When the Na2CdPb (110) surface (F-43m, No. 216) (8.0 Å thin film) is calculated with DFT-PBE, the electron work function is 3.17 eV. When neutral O in an interstitial position in gallium nitride (36 atoms per supercell) is calculated with HSE06@PBE, the calculated max. energy gap near E_F is 3.173 eV and the calculated highest occupied to lowest unoccupied eigenvalue gap is 3.173 eV. In the lab, undoped GaN (hexagonal, P63mc) shows a band gap of 3.5 eV (0 K). We ran DFT-PBEsol on the PbBi (001) surface (Fm-3m, No. 225) (6.4 Å thin film) and found that its average distance from each atom to its closest neighbor is 3.059 Å, its film thickness t from the outermost nuclear positions is 3.843 Å and its min. internuclear distance is 3.059 Å. We ran DFT-PBEsol on a two-dimensional crystal of platinum disulfide (P-3m1, No. 164) (4-layer-thick film) and found that its VBM depth below vacuum is 5.39 eV. We ran DFT (r2SCAN) on an As atom occupying a P lattice site (next to 3 Al and 1 P) in GaAlP2 (R3m, No. 160) (1-in-14 replacement) and found that its ΔE_sub is 0.30 eV. When the C49 hafnium disilicide (001) surface (Cmcm, No. 63) (5.5 Å thin film) is calculated with DFT-PBE, the mean density of states in a window of roughly ±0.2 eV centred on E_F is 0.447 states/eV per atom. We ran DFT (LDA) on the (110) surface of MnFeCo2 (P4mm) (5.1 Å film) (remark: doubtful: it includes the strain energy of another functional's geometry) and found that its specific surface energy is 4.07 J m⁻². When the HgZn3S4 (010) surface (Cm, No. 8) (3.9 Å thin film) is calculated with HSE06@PBE, the calculated E_g (direct) is 3.553 eV.